First-principles data

Q: What does PET-OMat-S (machine-learned potential) give for Fe5Ge (P4/mmm)?
A: The volume per atom is 12 Å3/atom.

Task: estimate the SOGGA result for GaMgNi2 (Pm-3m).
Answer: volume per atom 13 Å3/atom

Task: estimate the EAM (force field) result for Mo7Ni (P4/mmm).
Answer: volume per atom 15 Å3/atom

Q: What does DFT (PBEsol) give for Al2BaO8Zr2 (P-3)?
A: The volume per atom is 18 Å3/atom.